Q: What does B3PW91 give for cerium disulfide [Fm-3m, no. 225]?
A: The threshold energy for strong absorption (10 per micrometer) is 2.369 eV, the reflectance (589 nm) is 35.80 %, the n(589 nm) is 3.979, the extinction coefficient κ (λ = 589 nm) is 0.003, the n(193 nm) is 1.815 and the extinction coefficient κ (λ = 193 nm) is 0.927.

Task: estimate the AM05 result for rutile TiO2 [P42/mnm].
Answer: threshold energy for strong absorption (10 per micrometer) 2.580 eV, reflectance (589 nm) 29.68 %, n(589 nm) 3.393, extinction coefficient κ (λ = 589 nm) 0.016, n(193 nm) 2.100 and extinction coefficient κ (λ = 193 nm) 1.107
As measured, it has a refractive index of 2.616 (rutile, at 589 nm, lower of two principal indices).

Q: What does r2SCANh give for lead diselenide [Pnnm, no. 58]?
A: The threshold energy for strong absorption (10 per micrometer) is 1.402 eV, the reflectance (589 nm) is 28.91 %, the n(589 nm) is 3.093, the extinction coefficient κ (λ = 589 nm) is 0.808, the n(193 nm) is 1.610 and the extinction coefficient κ (λ = 193 nm) is 2.026.

Task: estimate the GGA-PBEsol result for dipotassium peroxide [Cmce, no. 64].
Answer: threshold energy for strong absorption (10 per micrometer) 3.394 eV, reflectance (589 nm) 7.391 %, n(589 nm) 1.747, extinction coefficient κ (λ = 589 nm) 0.000, n(193 nm) 1.922 and extinction coefficient κ (λ = 193 nm) 0.370